Simulation summary

formula, symmetry, theory, result
Ba₂La₂Cu₂Fe₂O₁₁, P4mm, r2SCAN+U, field gradient Vzz (Ba) 20.5 ×10²¹ V/m²; field gradient's asymmetry (Ba) 0.07; quadrupole coupling size (Ba) 117 MHz; highest NQR line (Ba) 58.5 MHz; field gradient Vzz (La) 2.56 ×10²¹ V/m²; field gradient's asymmetry (La) 0.07
C26H20B2Br2N4O4, P-1, r2SCAN+rVV10, "electrons per atom (filled shells, C 2p) 2.8; band centre from the valence band top (filled shells, C 2p) -4.70 eV; electrons per atom (filled shells, H 1s) 0.6; band centre from the valence band top (filled shells, H 1s) -5.73 eV; electrons per atom (filled shells, B 2p) 1.3; band centre from the valence band top (filled shells, B 2p) -4.37 eV"